DFT results

Ru(EtCp)(dmpd) adsorbed on Ru(10-15) precovered with 5.9 O per nm², 1.69 nm² cell, dmpd: 2,4-dimethylpentadienyl by rev-vdW-DF2 (remark: this method missed its lab check on clean surfaces; the layer rearranges into a higher form than its reference, and a lower one may exist; the search may have missed a lower arrangement of the layer) -> ΔE_ads (negative for stable adsorption) -3.12 eV, E_ads − E_ads(clean surface), positive if weaker 1.00 eV